DFT results

| crystal | system | theory | remark | log10 of the forward rate constant in s⁻¹ (200 °C) | log10 of the forward rate constant in s⁻¹ (300 °C) | log10 of the forward rate constant in s⁻¹ (400 °C) | log10 of the backward rate constant in s⁻¹ (300 °C, per site at unit coverages) |
|---|---|---|---|---|---|---|---|
| surface reaction RuCl_ad → Ru_ad + Cl_ad on O/Ru(0001) (O precoverage 11.8 atoms nm⁻²) | slab cell with a surface area of 1.02 nm² | harmonic transition-state theory on rev-vdW-DF2 | this method missed its lab check on clean surfaces' barriers; the layer rearranges into a higher form than its reference, and a lower one may exist; no saddle, and the path may rise further | 6.7 | 7.8 | 8.5 | 13.1 |
| CHNH* dissociation to HCN* + H* at the (111) surface of molybdenum | - | harmonic transition-state theory on rev-vdW-DF2 | this method missed its lab check on barriers | 5.6 | 6.9 | 7.8 | -0.5 |